1. B2 PdCu, (001)-plane biaxial strain: +1.2%: MEAM (force field) E_strain 0.512 meV atom⁻¹, average in-plane stress (tensile positive) 0.583 GPa
2. TaNb2N3 (P-62m): WC formation energy per atom -1.6 eV per atom